r²SCAN+rVV10 predicts that CH2F2 on an a-SiO2 surface with an OH density of 4.1 nm⁻² (non-dissociative adsorption, θ = 0.69 nm⁻²) (remark: one small patch, and a learned potential made the glass; the surface is metastable, as it has a lower form) has a net Bader charge on the adsorbate of 0.00 e and a vacuum level shift on adsorption of 0.19 eV.
rev-vdW-DF2 predicts that HCO adsorbed on Rh(111) precovered with 3.0 CH2CHCH2 per nm² (1.01 nm² cell) has a net Bader charge on the adsorbate of -0.47 e, a work function change on adsorption of 0.13 eV and a highest harmonic wavenumber of the adsorbate of 2829 cm-1.